Computed values

We ran GLLB-SC on SiGe5N8 [Pm] (+1.5% biaxial strain in the (010) plane) and found that its electron effective mass m* is 0.28 m₀. When GeBi2S2Te2 [I-4m2] is calculated with PBEsol, the V/N is 29 Å^3/atom. We ran PBEsol on NbAs$_{2}$ (niobium diarsenide) [I4/mmm, No. 139] and found that its E$_{form}$ is -0.5 eV atom⁻¹. We ran PET-OMat-S (machine-learned potential) on FeCoPdNi [Pmmm, No. 47] and found that its V/N is 12 Å^3/atom. We ran BLYP on ordered K0.5Li0.5HS [No. 115] (under an applied pressure of 16 GPa) and found that its electron effective mass m* is 0.27 m₀. We ran GW (G0W0 from LDA) on Mg$_{2}$SSe [P$\bar{4}$m2, No. 115] ((001) biaxial strain, ε$_{∥}$ = +2%, ε$_{⊥}$ = 0) and found that its theoretical bandgap is 3.9 eV. We ran EAM (force field) on WMo [Cmmm] (-1.2% biaxial strain in the (001) plane) and found that its V/N is 16 Å^3/atom. When Al$_{2}$NP [Cm, No. 8] is calculated with PET-OMAD-S (machine-learned potential) (remark: without LO-TO splitting), the highest-frequency Γ mode without LO–TO splitting is 635 cm-1.